DFT results

| Compound | Space group | Case | Method | Remark | Result |
|---|---|---|---|---|---|
| Sn3ZnEu2 | P63/mmc, #194 | - | r²SCAN | the magnetic order is undecided | largest site-resolved magnetic moment 6.90 μ_B; saturation magnetization 0.00 T; Fermi-level spin polarization magnitude 0.00 %; lowest energy among non-FM spin configurations, referenced to FM -2 meV per magnetic atom |
| TiTa2C3 | Immm | (103) surface | PET-MAD, on structures that it relaxed and DFT didn't | on (103), nearest to C and Ta | ΔE‡(H2O* dissociation, MLIP//MLIP) 0.60 eV; MLIP transition-state energy for H2O dissociation on MLIP-relaxed structures -0.10 eV; MLIP energy of adjacent coadsorbed H2O fragments (MLIP-relaxed structures) -0.78 eV |
| Nb3In | Pm-3n | (210) surface | r²SCAN | - | vacuum work function 4.10 eV |
| YSbSe3 | P21/m, #11 | - | r2SCAN+rVV10 | no self-trapped carrier was found | self-trapping energy E_ST of a hole 0.00 eV |
| Al5Se8 | F-43m, #216 | - | r2SCAN+rVV10, harmonic | - | softest optical mode frequency at the Γ point (r2SCAN, negative for an unstable mode) 83 cm^-1; r2SCAN frequency of the highest-lying Γ phonon before the LO-TO correction 350 cm^-1; r2SCAN frequency of the softest cell-doubling mode (imaginary shown as negative) 45 cm^-1; most negative vibrational frequency with the r2SCAN meta-GGA (0 if all frequencies are real) 0 cm^-1; highest r2SCAN phonon frequency 370 cm^-1; mean vibrational frequency from the r²SCAN functional 186 cm^-1 |
| Rb4SeS | P4/mmm | - | derived from HSE06, and from the study of self-trapping (r2SCAN+rVV10, with the carrier's self-interaction removed), with any spin-orbit correction | - | calculated separation of the self-trapped hole level from the CBM (any SOC correction included in the gap) 2.09 eV |
| ordered Hf0.25Ti0.75N | Cmmm, #65 | - | PBEsol | - | ΔE_f -1.88 eV/atom |
| Ta3B2 | P4/mbm, #127 | dilute limit of Si doping | r²SCAN | - | solution energy of Si on the B site -1.15 eV; enthalpy of solution of Si substituting for B at the solubility limit 0.97 eV; volume change per Si atom substituting for B 8.0 Å³ |